C15 CuBe₂ | r²SCAN | net magnetic moment 0.0 μB per atom